Computed values

Task: estimate the r²SCAN result for a V_Pt⁰ center (next to 1 Ge, 6 Pt and 3 Si) in monoclinic Pt8GeSi3 in P2/m (24-atom cell).
Answer: density of states within about 0.4 eV of the Fermi level 0.298 states/eV per atom

Q: What does PW91 give for S-phase MgCuAl2?
A: The density of states within about 0.4 eV of the Fermi level is 0.255 states/eV per atom.

Q: What does r²SCAN give for a Hf_Ti⁰ center in orthorhombic Hf2TiCN2 in Imm2 (30-atom cell)?
A: The density of states within about 0.4 eV of the Fermi level is 0.279 states/eV per atom.

Q: What does r2SCAN+SOC give for a Ru_Rh⁰ center in hexagonal Ru3Rh in P-6m2 (36-atom cell)?
A: The density of states within about 0.4 eV of the Fermi level is 0.844 states/eV per atom.